Calculated properties

Task: estimate the r²SCAN+rVV10 result for Mn2CoMg [F-43m] (remark: not the ground state; doubtful: it includes the strain energy of another functional's geometry).
Answer: enthalpy of formation 0.16 eV/atom